Calculated properties

formula  symmetry  system  method  remark  result
Mg2TiAu3  P4/mmm  (110) surface, 6.7 Å film  HSE06  -  work function 4.00 eV
manganese iron boride (Mn3FeB4)  Pm, no. 6  -  LDA  doubtful: it includes the strain energy of another functional's geometry  formation energy -0.48 eV per atom
Ta-Pd-Cu compound TaPd6Cu5  Cmmm, no. 65  (010) slab, 5.9 Å slab  HSE06  -  density of states within about 0.2 eV of the Fermi level 0.229 states/eV per atom
Fe3Co5Pd2  P3m1  -  MS1  -  density of states within about 0.4 eV of the Fermi level 0.835 states/eV per atom; spin polarisation near the Fermi level -59.74 %; largest spin moment on one atom 2.843 μB
Mg2NbPd3  P4/mmm  -  PBEsol  -  formation energy -0.56 eV per atom
magnesium vanadium oxide (MgVO3)  Cmcm, no. 63  -  SCAN+rVV10  -  largest spin moment on one atom 1.021 μB
magnesium lanthanum nitride (MgLa4N)  P-1, no. 2  -  BEEF-vdW  -  density of states within about 0.4 eV of the Fermi level 1.139 states/eV per atom
Ca-Au-Al compound CaAu5Al  I-4m2, no. 119  -  PET-OMAD-S (machine-learned potential)  -  volume 18.4 Å³ per atom
Ba-Ag-In-Sn compound BaAg2InSn  Imm2, no. 44  -  PBEsol  -  lowest optical phonon at the zone centre (negative if imaginary) 31.91 cm⁻¹
ordered Ga0.5Al0.5As0.5Sb0.5  P-4m2, no. 115  neutral Al monovacancy (next to 4 Sb), 32 atoms per supercell, pure elements as reference  PBEsol  doubtful  formation energy 1.93 eV
magnesium palladium antimonide (Mg3Pd4Sb)  R-3m, no. 166  As substitutional on Sb, substituted fraction x = 1/4  BEEF-vdW  doubtful: it includes the strain energy of another functional's geometry  substitution energy 0.42 eV
Cs-Mg-Pb compound Cs2MgPb  Cmcm, no. 63  neutral He at an interstitial site, 32 atoms per supercell, pure elements as reference  HSE06  -  formation energy 0.49 eV